Simulation summary

compound & system & theory & remark & indium-115 quadrupolar coupling C_Q [MHz] \\
\hline
melt-quenched amorphous InGaZnO$_{4}$ (quench rate 270 K/ps) & In atom (bonded to 5 O; to 4 O without the defect; 2.50 Å from the defect) at an O vacancy holding two H (charge +2; as one H on metal and a hydroxyl; the missing O was bonded to 2 In and 2 Ga; nearest metals Ga at 1.8 Å, In at 2.0 Å, Ga at 2.4 Å, In at 2.6 Å and In at 3.7 Å) & LAK on r2SCAN geometries & such values missed their lab check, which had only other elements; a learned potential made the glass & -290 \\